DFT results

hydrogen-terminated silicon (100)-(2×1) with singly capped dimer atoms and 3.4 × 10¹⁴ cm⁻² of bromine in place of hydrogen, recoil ejection of SiBr from the surface, 19.03 eV center-of-mass recoil of SiBr along the outward normal, with its Si atom 2.07 Å below the highest atom and 3 Si-Si bonds to the substrate, cell area 1.18 nm², T = 0 K, one trajectory; r2SCAN molecular dynamics; Δz of SiBr at 9.03 fs: 0.52 Å; Δz of SiBr at 18.41 fs: 1.04 Å; Δz of SiBr at 28.05 fs: 1.53 Å; Δz of SiBr at 38.02 fs: 2.02 Å; Δz of SiBr at 50.13 fs: 2.57 Å; Δz of SiBr at 60.99 fs: 3.05 Å